Simulation summary

Compound & Symmetry & Functional & Result \\
\hline
Hg2Zn2STe3 & Pm & HSE06 & energy of formation -0.42 eV per atom \\
Ba2SH2 & I4/mmm & SCAN & volume 22.8 Å³ per atom \\